Calculated properties

When ordered SrS0.5Se0.5 (space group P4/mmm) is calculated with HSE06 hybrid DFT, the calculated E_gap is 3.26 eV.
We ran r2SCAN meta-GGA on MgZr2Ir3 (space group P4/mmm) and found that its N(E) within ~0.2 eV of EF is 0.461 states/eV per atom, its Drude plasma energy ħω_p averaged over directions is 5.036 eV, its bare in-plane plasma frequency ωp,ab is 6.008 eV, its bare c-axis plasma frequency ωp,c is 1.976 eV, its bulk resistivity × MFP, directional mean is 12.53 10⁻¹⁶ Ω m² and its (ρλ)_ab is 8.850 10⁻¹⁶ Ω m².